{"formula": "Hf2TiNbN4", "sg": "P2/m, monoclinic", "xc": "r²SCAN", "atomic volume [A^3/atom]": 11}
{"formula": "Ca2CuAuN", "sg": "P4/mmm, tetragonal", "xc": "SevenNet-l3i5 (machine-learned potential)", "remark": "without LO-TO splitting", "highest-frequency Γ mode without LO–TO splitting [1/cm]": 453}
{"formula": "Sc2SeP", "sg": "R3m", "xc": "HSE", "atomic volume [A^3/atom]": 20}
{"formula": "spinel cadmium aluminate", "sg": "Fd-3m, cubic", "case": "+1.5% [110]/[001] shear strain", "xc": "GGA-PBEsol", "lowest zone-center optical phonon frequency (negative if imaginary) [1/cm]": 136.3, "⟨ε_∞⟩": 3.771, "orientationally averaged refractive index in the long-wavelength limit": 1.942}
{"formula": "AlB3AsSb3", "sg": "Pmm2, orthorhombic", "xc": "PET-OMAD-S (machine-learned potential)", "lowest zone-center optical phonon frequency (negative if imaginary) [1/cm]": 87.93}
{"formula": "Li4OBr2", "sg": "I4/mmm", "case": "+2.25% uniaxial strain along [110], other dimensions held", "xc": "DD-RSH-CAM", "computed band gap [eV]": 7.6}
{"formula": "Ca4Al3GaO10", "sg": "C2/m, monoclinic", "xc": "GGA-PBEsol", "atomic volume [A^3/atom]": 12}
{"formula": "Ta3VW2C3", "sg": "P3m1", "xc": "r²SCAN", "atomic volume [A^3/atom]": 13}
{"formula": "Pd6Ag2B", "sg": "Fm-3m, cubic", "xc": "BEEF-vdW", "heat of formation [eV per atom]": -0.2}
{"formula": "Ag2TlGaSSe3", "sg": "P1, triclinic", "xc": "GGA-PBEsol", "G_VRH [GPa]": 15.60, "Hill Young's modulus E_H [GPa]": 42.67, "Voigt-Reuss-Hill Poisson ratio ν_VRH": 0.368, "polycrystalline P-wave velocity [km s⁻¹]": 3.466, "aggregate shear-wave velocity V_S [km s⁻¹]": 1.585, "Debye temperature (elastic) [K]": 181.0}
{"formula": "CdHgS2", "sg": "C2", "case": "+2.4% biaxial strain in the (010) plane", "xc": "r²SCAN", "atomic volume [A^3/atom]": 23}
{"formula": "ZrMo3Ge2", "sg": "I4mm, tetragonal", "case": "constrained to the ZrTi3Ge2 lattice", "xc": "HSE", "density of states within about 0.2 eV of the Fermi energy [states/eV per atom]": 0.642}